Calculated properties

Crystal; Symmetry; Functional; Lowest optical phonon at the zone centre (negative if imaginary) [cm⁻¹]
C2SiZr; P3m1, no. 156; PET-OMat-S (machine-learned potential); 12.26